Within PET-OMat-S (machine-learned potential), L12 Pt₃In (+3.6% uniaxial deformation along [001]) is found to have a strain energy per atom of 7.184 meV per atom and a longitudinal stress in uniaxial tension (+) or compression (−) of 4.150 GPa. Within TM, ordered AlAs₀.₅Sb₀.₅ (P3m1, no. 156) (under biaxial strain of +1% in the (0001) plane) is found to have a strain energy per atom of 2.180 meV per atom and a mean in-plane stress σ∥ (positive = tensile) of 1.347 GPa. Within GFN1-xTB (tight binding), InGa6P7 (Imm2) (+2.4% biaxial strain in the (001) plane) is found to have a strain energy per atom of 8.237 meV per atom and a mean in-plane stress σ∥ (positive = tensile) of 2.350 GPa. SrSbBiO6 (P312) (+3% uniaxial strain along [11-20], other dimensions held) was studied in r2SCAN meta-GGA, where its strain energy per atom equals 8.594 meV per atom and its longitudinal stress in uniaxial tension (+) or compression (−) equals 5.909 GPa. TaPt (P4/nmm) (-3% biaxial strain in the (100) plane) was studied in PET-OMat-S (machine-learned potential), where its strain energy per atom equals 19.15 meV per atom and its mean in-plane stress σ∥ (positive = tensile) equals -6.068 GPa. Cd1 Cl6 Rh1 Tl1 (P312, no. 149) (under biaxial strain of +1% in the (101̄0) plane, other dimensions fixed) was studied in optB88-vdW, where its strain energy per atom equals 1.021 meV per atom and its mean in-plane stress σ∥ (positive = tensile) equals 0.473 GPa. CuC₂NH₂Br (P1̄, no. 2) (under biaxial strain of -2.4% in the (010) plane) was studied in rVV10, where its strain energy per atom equals 1.048 meV per atom and its mean in-plane stress σ∥ (positive = tensile) equals -0.511 GPa. Within r2SCAN meta-GGA, ordered InAs₀.₈Sb₀.₂ (I4̄m2, no. 119) (+1.6% uniaxial deformation along [001]) is found to have a strain energy per atom of 1.173 meV per atom and a longitudinal stress in uniaxial tension (+) or compression (−) of 0.799 GPa. Within PET-OMAD-S (machine-learned potential), bismuth niobate (Cmc2₁, no. 36) (under biaxial strain of +1% in the (001) plane) is found to have a strain energy per atom of 1.916 meV per atom and a mean in-plane stress σ∥ (positive = tensile) of 2.229 GPa. Within MACE-MPA-0 (machine-learned potential), FeCu4S4 (I-42m) (+1% uniaxial strain along [001]) is found to have a strain energy per atom of 0.321 meV per atom and a longitudinal stress in uniaxial tension (+) or compression (−) of 0.620 GPa. Within GGA-PBEsol, NaCl-type cadmium sulfide (under biaxial strain of +3% in the (111) plane, other dimensions fixed) is found to have a strain energy per atom of 19.44 meV per atom and a mean in-plane stress σ∥ (positive = tensile) of 4.966 GPa. Pd1 Pt6 Ti1 (P4/mmm, no. 123) (under biaxial strain of -1% in the (001) plane) was studied in MACE-MPA-0 (machine-learned potential), where its strain energy per atom equals 2.335 meV per atom and its mean in-plane stress σ∥ (positive = tensile) equals -2.491 GPa. L12 trinickel silicide (+1% uniaxial deformation along [110]) was studied in GFN1-xTB (tight binding), where its strain energy per atom equals 0.319 meV per atom and its longitudinal stress in uniaxial tension (+) or compression (−) equals 0.415 GPa. In4BAs2PSb2 (Cm) (-2.4% biaxial strain in the (001) plane) was studied in DFT-LDA, where its strain energy per atom equals 10.52 meV per atom and its mean in-plane stress σ∥ (positive = tensile) equals -2.779 GPa. ordered In₀.₂₅Al₀.₇₅N (R3m, no. 160) (under biaxial strain of +3.6% in the (0001) plane, other dimensions fixed) was studied in r2SCAN meta-GGA, where its strain energy per atom equals 39.18 meV per atom and its mean in-plane stress σ∥ (positive = tensile) equals 14.11 GPa. rock-salt SrO (Fm-3m) (+2.25% uniaxial strain along [001], other dimensions held) was studied in PET-OMat-S (machine-learned potential), where its strain energy per atom equals 3.911 meV per atom and its longitudinal stress in uniaxial tension (+) or compression (−) equals 3.034 GPa. SrPdF6 (Fm-3m) (+1% biaxial strain in the (001) plane) was studied in PET-MAD-S 1.6 (machine-learned potential), where its strain energy per atom equals 1.638 meV per atom and its mean in-plane stress σ∥ (positive = tensile) equals 1.265 GPa. stannite Cu2HgGeS4 (I-42m) (+2.25% shear strain between [001] and [110]) was studied in MACE-MPA-0+D3(BJ) (machine-learned potential), where its strain energy per atom equals 0.882 meV per atom and its τ equals 0.641 GPa. Within SevenNet-0 (machine-learned potential), ScInN2 (P4/nmm) (+1.5% biaxial strain in the (001) plane, other dimensions held) is found to have a strain energy per atom of 6.856 meV per atom and a mean in-plane stress σ∥ (positive = tensile) of 5.725 GPa. Within GFN1-xTB (tight binding), wurtzite gallium phosphide (under biaxial strain of +0.5% in the (112̄0) plane) is found to have a strain energy per atom of 0.500 meV per atom and a mean in-plane stress σ∥ (positive = tensile) of 0.708 GPa. NiAs-type SnCu (P63/mmc) (+2% biaxial strain in the (0001) plane) was studied in MS-B86bl (remark: doubtful), where its strain energy per atom equals 6.234 meV per atom. BeCdSeTe (Pmm2) (+0.5% biaxial strain in the (100) plane) was studied in PET-MAD-S 1.6 (machine-learned potential), where its strain energy per atom equals 0.412 meV per atom and its mean in-plane stress σ∥ (positive = tensile) equals 0.534 GPa. Within SCAN+rVV10, Au2 Hg1 S3 Si1 Te1 (Cm, no. 8) (under biaxial strain of +2.25% in the (001) plane) is found to have a strain energy per atom of 1.718 meV per atom and a mean in-plane stress σ∥ (positive = tensile) of 0.334 GPa. Within r2SCAN meta-GGA, ordered Hg₀.₅Zn₀.₅Te (P4̄m2, no. 115) (under biaxial strain of -3% in the (001) plane) is found to have a strain energy per atom of 10.35 meV per atom and a mean in-plane stress σ∥ (positive = tensile) of -1.742 GPa.